Calculated properties

Compound & Space group & System & Method & Remark & Result \\
\hline
an isolated pair of neutral Cl and Sn atoms & - & lowest electronic state found, positive if the Sn end is positive & scalar-relativistic r²SCAN & - & permanent dipole moment (PDM) at R = 0.6 Å -2.37 D; permanent dipole moment (PDM) at R = 0.7 Å 0.07 D; permanent dipole moment (PDM) at R = 0.8 Å 0.28 D; permanent dipole moment (PDM) at R = 0.9 Å -0.27 D; permanent dipole moment (PDM) at R = 1 Å -0.99 D; permanent dipole moment (PDM) at R = 1.1 Å -1.65 D \\
unfunctionalized Cu$_2$O(111) & - & ordered monolayer of the thiol C8H18S (R-SH → RS* + H*, R = octyl, H* on a surface anion), Γ = 4.84 molecules nm⁻², 3/cell & rev-vdW-DF2 & this kind of calculation missed its lab check; such changes were mostly too negative; a non-stoichiometric surface may be more stable; the molecules pull a cation off the surface, and may etch it & ΔWF upon coating (vacuum-level offset, band bending not included) -1.58 eV \\
one F atom replacing one O atom in a-InGaZnO$_4$ at a reduced density of 5.24 g/cm³ & - & at an O site with original bond lengths of 1.80 and 1.87 Å (Ga–O) and 1.95 Å (Zn–O), E$_F$ at the CBM, relative to ½F$_2$ and ½O$_2$ & r2SCAN meta-GGA & a learned potential made the glass; not checked against measurements; one site in one model & E$_{form}$, charge state +1 -0.90 eV \\
gas-phase ion-pair formation e⁻ + InCl2(OMe) → InCl(OMe)⁺ + Cl⁻ + e⁻ & - & - & PBE0-D3(BJ)//ωB97X-D3(BJ) & not checked against measurements & thermochemical threshold E$_{th}$(0 K) 7.90 eV \\
clean Pt(111) surface & - & one impact of a neutral 6.8 eV Xe atom, incident at 30° from the normal, on a line that passes 0.41 Å from Pt at the top and 0.81 Å from Pt 2.3 Å below the top, slab at 0 K, depths below the host's highest atom, negative above it & r²SCAN molecular dynamics & one trajectory, not a mean & shortest projectile–atom distance in the 129.6 fs snapshot 2.62 Å; shortest projectile–atom distance in the 171.6 fs snapshot 3.46 Å; shortest projectile–atom distance in the 207.6 fs snapshot 3.88 Å; shortest projectile–atom distance in the 243.6 fs snapshot 4.30 Å; shortest projectile–atom distance in the 279.6 fs snapshot 4.73 Å \\
amorphous InGaZnO_x (In/Ga/Zn molar ratio 1/3/6) & - & Zn atom (bonded to 5 O; 3.63 Å from the defect) at interstitial H (charge +1; as a hydroxyl; nearest metals Zn at 2.4 Å, Zn at 2.5 Å, Zn at 2.7 Å, Ga at 2.9 Å and In at 2.9 Å) & HSE06 on r²SCAN geometries & such values missed their lab check; a learned potential made the glass & electric quadrupole interaction constant C_Q(⁶⁷Zn) -16.0 MHz \\
Nb$_2$AlC MAX phase & P6$_3$/mmc, #194 & - & LAK & not checked against measurements & G/A (ballistic) across (0001) 0.251 ×10¹⁵ S/m²; G/A (ballistic) across (10-10) 0.656 ×10¹⁵ S/m²; G/A (ballistic) across (11-20) 0.668 ×10¹⁵ S/m²; G/A (ballistic) across (10-11) 0.649 ×10¹⁵ S/m²; orientation-averaged ballistic conductance per unit area 0.557 ×10¹⁵ S/m² \\
α-quartz GeO$_2$ & P3$_1$21, #152 & Ge vacancy (V$_\text{Ge}$), most stable geometry for each charge state & HSE06 hybrid DFT & depends on the cell's size; not checked against measurements & formation energy change ΔE$_{form}$ of the defect in charge state 0 for a -1.5% hydrostatic change in cell volume -26 meV; formation energy change ΔE$_{form}$ of the defect in charge state 0 for a +1.5% hydrostatic change in cell volume 25 meV; ΔE$_{form}$ (-2% biaxial strain, (001) plane, q = 0) 184 meV; ΔE$_{form}$ (+2% biaxial strain, (001) plane, q = 0) -208 meV; formation energy at -1% strain under [100] uniaxial stress relative to the unstrained crystal, charge state 0, energetically most favourable orientation -23 meV; formation energy at +1% strain under [100] uniaxial stress relative to the unstrained crystal, charge state 0, energetically most favourable orientation -84 meV \\
scandium osmium germanide (ScOsGe) & P-62m, #189 & r2SCAN-relaxed structure & LAK + Boltzmann transport with a constant mean free path & the same calculation in r2SCAN missed its lab check; a component's sign depends on the scattering that is assumed; may not be converged; so anisotropic that a polycrystal's value can lie far from the mean; numerically unsure, as it hardly conducts in one direction & ordinary R$_H$ (B ∥ a, B → 0, 295 K) -0.956 ×10⁻¹⁰ m³/C; low-field ordinary Hall coefficient R$_H$ at 295 K for B ∥ c 35.9 ×10⁻¹⁰ m³/C; ordinary ⟨R$_H$⟩ (295 K, B → 0, orientation average) 11.3 ×10⁻¹⁰ m³/C \\
amorphous InGaZnO_x (In/Ga/Zn molar ratio 2/1/2) & - & In atom (neighbours O at 2.14, 2.15, 2.17, 2.24 and 2.27 Å; nearest metal Zn at 3.13 Å; 4.27 Å from the defect) at interstitial H (charge 0; as H on metal; nearest metals Zn at 1.7 Å, Ga at 3.0 Å, Zn at 3.4 Å, In at 3.4 Å and In at 3.5 Å) & r2SCAN meta-GGA & a learned potential made the glass; the structure isn't a minimum in HSE06; this form is never the stable one in HSE06 & s-like net spin within the atom's PAW radius -0.001 electrons; n$_p$↑ − n$_p$↓ within the atomic PAW sphere 0.000 electrons; local d spin magnetization in the PAW sphere 0.001 electrons \\
amorphous Al2O3 with 7.2 OH per nm² & - & reaction O-H* + WF6 → O-WF5* + HF at a full inhibitor layer of bis(dimethylamino)dimethylsilane (bound by SiMe2(NMe2)2 + H* → SiC4H12N* + C2H7N; 1.8 per nm²), less one molecule per cell,, 1.11 nm² cell & optB88-vdW//r²SCAN+rVV10 & not checked against measurements; one patch of a glass that a learned potential made; the slab has a lower form & E$_{TS}$ − E(separated reactants) -0.24 eV; E$_{TS}$ − E$_{IS}$, with the adsorbed state as initial state (IS) 0.67 eV; transition-state destabilization by the inhibitor (positive if raised), inhibited minus uninhibited surface at their respective best sites 0.38 eV \\
amorphous SiO$_2$ with 4.1 OH/nm² & - & reaction [C4H9O3P]H* + Hf(MeCp)2Me(OMe) → [C4H9O3P]Hf(MeCp)2(OMe)* + CH4 (Hf(MeCp)2Me(OMe) = methoxo(methyl)bis(methylcyclopentadienyl)hafnium) at a full inhibitor layer of butylphosphonic acid (bound by BuPO3H2 + OH* → PC4H10O3* + H2O; 3.4 per nm²), less one molecule per cell,, 1.45 nm² supercell & HSE06-D3(BJ)//r²SCAN+rVV10 & not checked against measurements; from a constrained structure, not a true saddle; one patch of a glass that a learned potential made; the slab has a lower form; the true top may be higher & E$_{TS}$ − E(separated reactants) -0.22 eV; E$_{TS}$ − E$_{IS}$, with the adsorbed state as initial state (IS) 0.78 eV \\
isolated neutral Ca–Bi atom pair & - & lowest electronic state found, interaction energy divided by the bare nuclear Coulomb repulsion & scalar-relativistic r²SCAN & not checked against measurements; lacks spin-orbit coupling, which matters here & screening function φ(1.1 Å) 0.00636; screening function φ(1.2 Å) 0.00478; screening function φ(1.3 Å) 0.00360; screening function φ(1.4 Å) 0.00267; screening function φ(1.5 Å) 0.00197; screening function φ(1.6 Å) 0.00145 \\
aqueous oxidation of the Si-Si bond of Si(OSiH3)(SiH3)2-SiH3 (a cluster model of silicon under its native oxide) by peracetic acid & - & extra explicit H2O: 3, etchant: 1 mol/L, reaction type: multistep oxidation & ωB97M-V/SMD//B3LYP-D4 & this method missed its lab check; the change with temperature is unreliable & maximum Gibbs energy rise from the reactants or any minimum to a later transition state at 80 °C 107.4 kJ mol⁻¹; log₁₀(k$_{TST}$/s⁻¹) per bond (80 °C, [etchant] = 1 M) -3.0 \\
polar orthorhombic (Pca21) ZrO$_2$ & - & coherent (nucleation-free) switching via the tetragonal phase, (001) film, +1% biaxial strain & r²SCAN+rVV10 & not checked against measurements & polarisation switching barrier 42.6 meV per formula unit; spontaneous polarization P$_s$ (half the switched charge along c) 49.9 μC cm⁻² \\
wurtzite ZnO & P63mc & Li on Zn's site, in its lowest form at each charge & r2SCAN meta-GGA & not checked against measurements & V$_{rel}$ (q = 0) -4.4 Å^3 \\
α-AlF3(01-12) at its fivefold site & - & ligand transfer F* + TiCl4 → Cl* + TiFCl3, which hands Cl to a top Al atom (originally bonded to 5 F), 1.92 nm² cell & HSE06-D3(BJ)//r²SCAN+rVV10 & r2SCAN+rVV10 missed its lab check on barriers; a higher saddle may lie on the way; a lower path may exist; the saddle may be that of another motion & forward activation barrier starting from the adsorbed reactant 1.09 eV; transition-state energy vs. reactants at infinite separation -0.40 eV; activation energy of the reverse reaction, measured from the adsorbed products -0.02 eV \\
ligand redistribution ScBr$_3$(g) + Al(CH$_3$)$_3$(g) → Sc(CH$_3$)Br$_2$(g) + Al(CH$_3$)$_2$Br(g) & - & - & ωB97X-D3(BJ) & - & r(Sc–C) for the bond formed in the first product 2.13 Å; Sc-C Mayer BO (bond formed, product 1) 1.09; Hirshfeld partial charge on the Sc atom of the first product 0.67 e; r(Al–Br) for the bond formed in the second product 2.27 Å; MBO of the newly formed Al–Br bond in product 2 1.12; q(Al) (Hirshfeld, second product) 0.55 e \\
Si(100) (2×1) reconstructed surface with every dimer atom capped by one H & - & reaction Si-H* + Mo(PhEt)2 → Si-Mo(PhEt)(PhEt·H)* (Mo(PhEt)2 = bis(ethylbenzene)molybdenum), surface cell area 1.18 nm², p = 10 Pa & transition-state theory on optB88-vdW//r²SCAN+rVV10 & r2SCAN+rVV10 missed its lab check on sticking probabilities; a lower path may exist; a structure isn't fully relaxed; an electron probably moves on adsorption; crowded by its periodic images; the product can fall back, so it assumes a further step that takes 1 s; the saddle may be that of another motion & log10 of the net rate per site in s⁻¹ at 150 °C, ignoring competing reactions -15.1; log10 of the net rate per site in s⁻¹ at 250 °C, ignoring competing reactions -15.1; log10 of the net rate per site in s⁻¹ at 350 °C, ignoring competing reactions -15.0; log10 of the net rate per site in s⁻¹ at 450 °C, ignoring competing reactions -15.0 \\
Mg_Si in PtSi(011) (Si termination, depth 5.1 Å) & - & crystal axes b, a, c in order of increasing length & r²SCAN+rVV10 on rescaled rev-vdW-DF2 geometries & the same calculation in rev-vdW-DF2 missed its lab check on pure metals & reaction energy ΔE for host + Mg(s) → Mg-substituted host + Si(s) -0.54 eV \\
NbP & I41md & free-standing 0.99 nm diameter [100] nanowire, 16 atoms per repeat, as Nb8P8 & r2SCAN meta-GGA & not checked against measurements; magnetic here, unlike the bulk, perhaps spuriously & excess energy with respect to bulk at 0 K 0.918 eV atom⁻¹; excess energy per unit nominal surface area at 0 K 2.26 J/m² \\
gas-phase dissociative ionization e⁻ + RhCp(OH2) → Rh(OH2)⁺ + Cp + 2 e⁻ & - & - & B2GP-PLYP-D3(BJ)//ωB97X-D3(BJ) & not checked against measurements; a structure keeps a stray imaginary mode & thermochemical threshold E$_{th}$(0 K) 9.72 eV \\
gas-phase reaction Al(CH3)3 + Si(NH2)4 → Al(NHSi(NH2)3)(CH3)2 + CH4 & - & second reactant: a molecular model of an amino group; surface modeled: silicon nitride & r²SCAN-D4//ωB97X-D3(BJ) & not checked against measurements; the new group bends back onto the metal, which a surface may not allow & ΔH of reaction at 298 K -163.2 kJ mol⁻¹ \\
3C-SiC & F-43m, #216 & Sn$_\text{i}$ diffusion, path: the lowest for long-range travel, charge +4 & r2SCAN meta-GGA & a rival form or path lies close; not checked against measurements & ΔP$_{min}$, lowest principal value of the transition-state elastic dipole tensor less the orientational average of the ground-state one (P > 0 for expansion) -7.8 eV; ΔP$_2$ (ΔP$_1$ ≤ ΔP$_2$ ≤ ΔP$_3$), principal values of the saddle-point elastic dipole minus the orientation-averaged ground-state dipole, positive = expansive -3.0 eV; largest principal value of the saddle-point elastic dipole tensor relative to the orientationally averaged ground-state dipole tensor (positive for lattice expansion) 20.8 eV \\